## Fe$_{8}$Ge$_{3}$O$_{16}$ (No. 8)
r2SCAN+U results
average volume per atom: 10.8 A^3/atom

## YCoC (No. 131)
DFT-r2SCAN results
formation energy: -0.37 eV atom⁻¹